First-principles data

## orthorhombic molybdenum monoboride, +1.6% biaxial strain parallel to (001), zero out-of-plane strain
HLE17 results
density of states within about 0.2 eV of the Fermi level: 0.515 states/eV per atom
mean Fermi velocity: 5.079 10⁵ m/s

## GeSi5C2 [Amm2]
PBEsol results
density of states within about 0.2 eV of the Fermi level: 0.146 states/eV per atom

## CoSiTa<sub>4</sub> [I422], [110] axis strained uniaxially by -1.6%
r²SCAN results
density of states within about 0.2 eV of the Fermi level: 0.832 states/eV per atom
energy relative to the unstrained cell: 3.972 meV/atom
uniaxial stress, positive in tension: -5.227 GPa

## NbRu5Si4 [P4/mmm]
WC results
density of states within about 0.2 eV of the Fermi level: 0.393 states/eV per atom

## Cu<sub>3</sub>HfS<sub>4</sub> [P-43m], keeping the HfAg<sub>3</sub>S<sub>4</sub> lattice
SCAN results
density of states within about 0.2 eV of the Fermi level: 1.051 states/eV per atom

## Ca<sub>2</sub>IrO<sub>3</sub> [Immm]
r²SCAN results
density of states within about 0.2 eV of the Fermi level: 0.361 states/eV per atom

## Mo2Ru4AgAl [R-3m, rhombohedral], at the lattice parameters of Mo2Ru4CuAl
r2SCAN+SOC results
density of states within about 0.2 eV of the Fermi level: 0.289 states/eV per atom

## HfNi<sub>5</sub> [Cmmm]
PBEsol results
density of states within about 0.2 eV of the Fermi level: 1.031 states/eV per atom

## B<sub>2</sub>Ti<sub>2</sub>V [P4/mbm]
HSE06 results
density of states within about 0.2 eV of the Fermi level: 0.628 states/eV per atom

## HfIn<sub>4</sub>Ta [P4/mmm]
MS2 results
density of states within about 0.2 eV of the Fermi level: 0.458 states/eV per atom

## ordered Mg<sub>0.4</sub>Zn<sub>0.6</sub> [R-3m]
HSE06 results
density of states within about 0.2 eV of the Fermi level: 0.304 states/eV per atom

## AuBiIn [F-43m]
WC results
density of states within about 0.2 eV of the Fermi level: 0.616 states/eV per atom
mean Fermi velocity: 7.982 10⁵ m/s

## Y2AgGa [P4/mmm], on the lattice of Y2CuGa
r²SCAN results
density of states within about 0.2 eV of the Fermi level: 0.572 states/eV per atom
mean Fermi velocity: 4.214 10⁵ m/s
Drude plasma energy (mean over directions): 3.889 eV
Drude plasma energy (in the basal plane): 3.943 eV
Drude plasma energy (along c): 3.780 eV
resistivity times mean free path, ρλ (mean over directions): 16.57 10⁻¹⁶ Ω m²

## Cu<sub>2</sub>Ge<sub>4</sub>MoTi [P4mm]
PBEsol results
density of states within about 0.2 eV of the Fermi level: 0.329 states/eV per atom
shear modulus (Hill average): 79.39 GPa
Young's modulus (Hill average): 202.4 GPa
elastic constant C11: 229.8 GPa
elastic constant C12: 131.1 GPa
elastic constant C13: 100.4 GPa

## RhSn2 [I4/mcm]
optB88-vdW results
density of states within about 0.2 eV of the Fermi level: 0.447 states/eV per atom

## CaYC4 [Cmmm]
optB88-vdW results
density of states within about 0.2 eV of the Fermi level: 0.155 states/eV per atom